First-principles data

According to DFT-r2SCAN, VCrRu in No. 38 has a spin wave stiffness parameter Dsw of 1900 meV Å² and an exchange stiffness constant of 20 pJ/m.
At the DFT-r2SCAN level, Cu2Au2Ge in C2/m shows a modulus of the gold nuclear quadrupole coupling e²Qq/h of 153 MHz and a highest-frequency Au NQR line of 80.0 MHz.